{"compound": "Pt(111) with 8.4 F per nm² on its terrace", "system": "etch step *PtF4 + *F → PtF5(g) (the Pt is an adatom, and takes F from the terrace), 1.07 nm² cell", "method": "r²SCAN+rVV10", "remark": "its electronic state is in doubt", "Pt-F separation at the saddle point (bond formed in the reaction) [Å]": 2.38, "r‡(Pt-F), shorter of two cleaved bonds [Å]": 1.99, "Pt–F distance at the saddle point, longer of two bonds broken by the reaction [Å]": 3.37, "lower limit of the imaginary vibrational frequency at the transition state [1/cm]": 164}